Simulation summary

Within PET-MAD-S 1.6 (machine-learned potential), AgCuBi (I4/mmm, No. 139) (-2.4% strain applied along the [100] axis) is found to have an energy relative to the unstrained cell of 2.039 meV/atom and a uniaxial stress, positive in tension of -1.331 GPa.